Calculated properties

Compound, Symmetry, Theory, Result
BaPd4Sn2 intermetallic, "I4/mcm, #140", r2SCAN meta-GGA, shortest Pd–Pd bond length 2.74 angstrom; closest Pd–Sn contact distance 2.78 angstrom; closest Ba–Pd contact distance 3.28 angstrom
Nb5VRu6 intermetallic, "Immm, #71", r2SCAN meta-GGA, imaginary dielectric function ε2 (interband only) at 0.5 eV 63; imaginary dielectric function ε2 (interband only) at 0.75 eV 38; imaginary dielectric function ε2 (interband only) at 1 eV 49; imaginary dielectric function ε2 (interband only) at 1.25 eV 47; imaginary dielectric function ε2 (interband only) at 1.5 eV 41; imaginary dielectric function ε2 (interband only) at 2 eV 39
francium magnesium antimonide FrMg4Sb3, "P4/mmm, #123", r²SCAN+rVV10, in-plane (ab) electron effective mass 0.32 m0; conduction-band effective mass along c 0.40 m0
Co2Pt9Zn, P4/mmm, r2SCAN meta-GGA, DOS at EF with SOC 0.78 per eV per atom; spin-orbit-corrected cohesive energy E_coh 4.95 eV atom⁻¹